Computed values

(111) Al2 Si1 Zr1 surface (I4̄m2, #119)
functional: DFT (r2SCAN)
γ_surf: 1.46 J/m^2

(311) Li2 Pd1 Sb1 surface (Fm3̄m, #225)
functional: r2SCAN+rVV10
WF: 3.75 eV

PtIn16Nb15O48 (R3)
functional: r2SCAN+rVV10
modulus of elasticity in shear: 22 GPa
elastic modulus (E): 56 GPa

Co2 La3 Sn7 (Cmmm, #65)
functional: r2SCAN+rVV10
maximum local moment m_max: 0.65 Bohr magnetons
volume magnetization μ0M: 0.05 T
spin polarization ratio at the Fermi energy (absolute value): 26 %